DFT results

crystal, case, functional, remark, (-/+) defect level below the bottom of the conduction band [eV], (-/+) defect level above the top of the valence band [eV]
"nitrogen-on-oxygen substitutional defect in InGaZnO4 (amorphous, low density, 4.75 g/cm³)", site mean, HISS, "a learned potential made the glass; not checked against measurements, and a related check on crystals missed", 1.32, 2.15